Q: What does WC give for LaO₂ [I4₁/amd] (remark: doubtful: a missing or small moment may come from starting with too little spin, or none)?
A: The formation energy from the elements is -2.52 eV atom⁻¹.

Task: estimate the DFT-HSE06 result for LiAg2Cl3 [Cmmm].
Answer: onset of the high-absorption region (α ≥ 10/μm) 4.989 eV, reflectance at 589 nm 10.42 %, refractive index at 589 nm 1.954, imaginary part of the refractive index at 589 nm 0.000, refractive index at 193 nm 2.321 and imaginary part of the refractive index at 193 nm 1.060

Q: What does MACE-MPA-0 (machine-learned potential) give for PTi [Fm3̄m] (on the lattice of ScP)?
A: The isotropic aggregate V_P is 5.619 km s⁻¹, the transverse elastic wave velocity in the polycrystal is 3.746 km s⁻¹ and the elastic-constant Debye temperature T_D is 459.0 K.

Q: What does DFT-PBEsol give for B₄Cr₂InNb [Pmmm]?
A: The formation energy from the elements is -0.42 eV atom⁻¹.

Q: What does PET-OMat-S (machine-learned potential) give for La₄PdPtZn₂ [Pmm2]?
A: The lowest zone-center optical phonon frequency (negative if imaginary) is 24.34 cm^-1.

Q: What does PET-OMat-S (machine-learned potential) give for BInN₂ [P6̄m2] (remark: doubtful: it includes the strain energy of another functional's geometry)?
A: The formation energy from the elements is 1.16 eV atom⁻¹.

Q: What does PET-OMat-S (machine-learned potential) give for Ge₇Sn [P4̄m2]?
A: The atomic volume is 25.5 A^3/atom.

Q: What does DFT-r2SCAN give for Sb₆ScY₅ [C2/m] (-1.5% biaxial strain in the (001) plane)?
A: The maximum first-shell bond length around scandium is 3.002 Å and the out-of-plane strain normal to (001) is 1.319 %.